Computed values

Crystal & Symmetry & Method & Magnetic anisotropy constant [MJ/m³] & Magnetic anisotropy energy [meV per magnetic atom] & Magnetic anisotropy field [T] & Magnetic hardness parameter & Bound on the energy product [kJ/m³] \\
\hline
FeNbTe₂ & No. 14 & r2SCAN+SOC & 0.22 & 0.13 & 2.2 & 2.14 & 12 \\